DFT results

PBEsol run on Hg2CdZnTe4 [I-4] finished: formation energy = -0.26 eV per atom
PBEsol run on LaZnGa3 [I-4m2] finished: formation energy = -0.55 eV per atom
SevenNet-l3i5 (machine-learned potential) run on W3Ta [Ama2] finished: formation energy = -0.07 eV per atom
HSE06 run on CuHg2GaTe4 [I-42m] (remark: doubtful: it includes the strain energy of another functional's geometry) finished: formation energy = -0.34 eV per atom